{"compound": "Mg₂SnSiN₄", "space_group": "I-42m", "system": "ε_[001] = +0.5%, uniaxial", "method": "LDA", "calculated smallest valence-to-conduction band gap at the same k-point [eV]": 1.940}
{"compound": "CsClF₆", "space_group": "R-3", "method": "HSE06", "calculated smallest valence-to-conduction band gap at the same k-point [eV]": 4.757, "median energy of optical transitions [eV]": 8.967}